- Mo2Pd2GeSi [Pmc21]: HSEsol electronic DOS in a window of about ±0.4 eV centered on the Fermi energy 0.459 states/eV per atom
- Ru6Ag6CuNi3 [Fmm2], +4.5% shear strain between [001] and [100]: r2SCAN+SOC electronic DOS in a window of about ±0.4 eV centered on the Fermi energy 0.975 states/eV per atom
- LaCoGe [P4/nmm], no spin: OFR2 electronic DOS in a window of about ±0.4 eV centered on the Fermi energy 0.904 states/eV per atom
- Sb4MnSe8 [R-3m]: TASK electronic DOS in a window of about ±0.4 eV centered on the Fermi energy 0.358 states/eV per atom, spin polarization near EF 5.79 %, highest spin magnetic moment among all atomic sites 4.309 μ_B
- HfTi3Se8 [C2/m]: TPSS (remark: doubtful: the average over energy may be far from the value at the Fermi level itself, and can even change the other way) electronic DOS in a window of about ±0.4 eV centered on the Fermi energy 0.262 states/eV per atom
- orthorhombic MnCoSi, +2% biaxial strain in the (001) plane: AM05 electronic DOS in a window of about ±0.4 eV centered on the Fermi energy 0.698 states/eV per atom, spin polarization near EF -22.48 %, highest spin magnetic moment among all atomic sites 2.835 μ_B [lab value: unstrained MnCoSi (TiNiSi type, Pnma): ordered moment = 2.6 μB (for Mn)]
- Nb4O5 [P4_2/nmc], -2.4% biaxial strain in the (110) plane: MGGAC electronic DOS in a window of about ±0.4 eV centered on the Fermi energy 0.242 states/eV per atom
- MnIrO4 [P2_1]: optB88-vdW electronic DOS in a window of about ±0.4 eV centered on the Fermi energy 0.507 states/eV per atom, spin polarization near EF 30.48 %, highest spin magnetic moment among all atomic sites 2.812 μ_B
- Ni8As2P [C2/m], -0.8% biaxial strain in the (001) plane: HSE06 hybrid DFT electronic DOS in a window of about ±0.4 eV centered on the Fermi energy 0.315 states/eV per atom
- Au8Ag2InGa [C2/m], C2/m order: r2SCAN meta-GGA electronic DOS in a window of about ±0.4 eV centered on the Fermi energy 0.283 states/eV per atom
- FeCo2Al3 [P4/mmm]: DFT-LDA electronic DOS in a window of about ±0.4 eV centered on the Fermi energy 0.677 states/eV per atom, highest spin magnetic moment among all atomic sites 0.000 μ_B
- NpSn3 [P4/mmm]: r2SCAN meta-GGA electronic DOS in a window of about ±0.4 eV centered on the Fermi energy 0.665 states/eV per atom, highest spin magnetic moment among all atomic sites 3.839 μ_B [lab value: NpSn3 (AuCu3 type, Pm-3m): ordered moment = 0.29 μB (for Np, from Mössbauer effect, not neutrons)]
- Hf2Zr5C3N4 [R3m], at 12 GPa: r2SCAN meta-GGA electronic DOS in a window of about ±0.4 eV centered on the Fermi energy 0.224 states/eV per atom
- Hf3Co2Zr2Si5 [Pmm2], on the lattice of Hf3Co2Pt2Si5: DFT (PBEsol) electronic DOS in a window of about ±0.4 eV centered on the Fermi energy 0.701 states/eV per atom, spin polarization near EF -8.59 %, highest spin magnetic moment among all atomic sites 0.605 μ_B
- FeSi5 [I4/mcm], -1% biaxial strain in the (001) plane: r2SCAN+rVV10 electronic DOS in a window of about ±0.4 eV centered on the Fermi energy 0.449 states/eV per atom, ΔE vs. the undeformed cell 2.675 meV atom⁻¹, average in-plane stress (σxx + σyy)/2 (tensile > 0) -3.466 GPa
- Ba2MnZn2As2O2 [I4/mmm], spins alternating (110) planes: DFT (PBEsol) electronic DOS in a window of about ±0.4 eV centered on the Fermi energy 0.187 states/eV per atom, highest spin magnetic moment among all atomic sites 4.105 μ_B, energy difference ΔE with respect to the ferromagnetically initialised state 51.44 meV per Mn atom
- Y2ScZn6Al6 [Fmmm], +2.4% uniaxial strain along [001]: DFT (PBEsol) electronic DOS in a window of about ±0.4 eV centered on the Fermi energy 0.295 states/eV per atom, ΔE vs. the undeformed cell 4.027 meV atom⁻¹, stress along the uniaxial loading direction (positive for tension) 2.627 GPa
- RuRh2In3 [I4/mmm], +1.5% biaxial strain in the (001) plane: WC electronic DOS in a window of about ±0.4 eV centered on the Fermi energy 0.370 states/eV per atom
- WCrSe6 [P4/nmm]: DFT (PBEsol) electronic DOS in a window of about ±0.4 eV centered on the Fermi energy 0.805 states/eV per atom, spin polarization near EF 36.91 %, highest spin magnetic moment among all atomic sites 1.190 μ_B
- YRu4Pb6 [I-42m]: MS-B86bl electronic DOS in a window of about ±0.4 eV centered on the Fermi energy 0.700 states/eV per atom
- MnNi5Ag6 [Immm]: BLYP electronic DOS in a window of about ±0.4 eV centered on the Fermi energy 1.041 states/eV per atom, spin polarization near EF -25.23 %, highest spin magnetic moment among all atomic sites 3.726 μ_B
- TaVAl6 [Cmmm], +2% biaxial strain in the (010) plane, other dimensions held: DFT (PBEsol) electronic DOS in a window of about ±0.4 eV centered on the Fermi energy 0.275 states/eV per atom, ΔE vs. the undeformed cell 12.43 meV atom⁻¹, average in-plane stress (σxx + σyy)/2 (tensile > 0) 6.322 GPa
- PtFe6Ni7 [P4/mmm]: r2SCAN meta-GGA electronic DOS in a window of about ±0.4 eV centered on the Fermi energy 0.703 states/eV per atom, spin polarization near EF -55.96 %, highest spin magnetic moment among all atomic sites 2.930 μ_B
- AuAgSn4 [R-3m]: r2SCAN meta-GGA electronic DOS in a window of about ±0.4 eV centered on the Fermi energy 0.406 states/eV per atom
- Cr3Mg4Al4 [Cm], on the lattice of Cr3Al4In4: DFT (PBEsol) electronic DOS in a window of about ±0.4 eV centered on the Fermi energy 0.635 states/eV per atom, spin polarization near EF -35.23 %, highest spin magnetic moment among all atomic sites 3.165 μ_B
- TiSnTe4 [Cmc21]: rev-vdW-DF2 electronic DOS in a window of about ±0.4 eV centered on the Fermi energy 0.315 states/eV per atom
- niobium(IV) selenide (NbSe2) [P6_3mc]: BEEF-vdW electronic DOS in a window of about ±0.4 eV centered on the Fermi energy 0.746 states/eV per atom
- Ti6VAl5 [P2/m]: r2SCAN-L electronic DOS in a window of about ±0.4 eV centered on the Fermi energy 0.923 states/eV per atom
- Zr4CoNi3Ge4 [I-42m]: DFT (PBEsol) electronic DOS in a window of about ±0.4 eV centered on the Fermi energy 0.688 states/eV per atom
- RuCoNi2Si8 [R-3m], -3% uniaxial strain along [1-100], other dimensions held: HSE06 hybrid DFT electronic DOS in a window of about ±0.4 eV centered on the Fermi energy 0.201 states/eV per atom
- Al7P2As3Bi2 [R3m], -0.8% biaxial strain in the (0001) plane: SG4 electronic DOS in a window of about ±0.4 eV centered on the Fermi energy 0.110 states/eV per atom, ΔE vs. the undeformed cell 1.340 meV atom⁻¹, average in-plane stress (σxx + σyy)/2 (tensile > 0) -1.022 GPa
- CoNiV4Se8 [P-1], at 5 GPa: r2SCAN meta-GGA electronic DOS in a window of about ±0.4 eV centered on the Fermi energy 0.656 states/eV per atom